First-principles data

Calculations on a wurtzite-type Ga$_{0.67}$Sc$_{0.33}$N(0001) capacitor with Ta-terminated TaN(111) electrodes at zero bias (8 cation planes thick, ordered alloy with zigzag chains of the rarer cation, rock-salt TaN strained to fit the film, single domain) with LDA on r2SCAN+rVV10 geometries (remark: not checked against measurements; the electrode is strained by up to 6.5%; an interface reacted) yield an out-of-plane electric field in the film (negative if it opposes the polarization) of -3.8 MV/cm.
With r2SCAN+rVV10, we obtain for the etch step (*Ge)2(*SiH)SiH + H2O2(g) → (*Ge)2SiH(OH) + *SiH(OH) (H2O2 breaking the Si-Si dimer bond; Ge in place of two of the site's Si neighbours) on dimer-reconstructed Si(100)-(2×1) surface with each dimer atom capped by one H (1.18 nm² cell) (remark: not checked against measurements) an adsorption energy before reaction (negative if bound) of -0.26 eV and a reaction energy (from the separated reactants to the product, at the best site found) of -5.33 eV.
Calculations on gaseous IrOBr⁻ (doublet, anion of: bromooxoiridium) with ωB97M-V//ωB97X-D3(BJ) (remark: a ground state's spin is unsure) yield an electronic energy of the quartet relative to the doublet of 0.02 eV.
Calculations on an O atom (bonded to 3 In; 2.90 Å from the defect) at interstitial H (charge -1; as a hydroxyl; nearest metals In at 2.4 Å, In at 2.5 Å, In at 2.6 Å, In at 2.7 Å and In at 2.9 Å) in amorphous phase of In-Ga-Zn-O with 10:1:1 cation stoichiometry with r2SCAN (remark: such values missed their lab check; a learned potential made the glass; the structure isn't a minimum in HSE06; it may ionize in a larger cell; metals trap two of the electrons, and in HSE06 such forms are almost never as stable as charge +1; includes a lasting rearrangement of the glass) yield a quadrupole coupling C_Q of ¹⁷O of 5.51 MHz and a field-gradient asymmetry η of 0.53.